r2SCAN gives tetragonal strontium hexafluorogermanate (P42/m) a net moment of 0.00 μB/atom.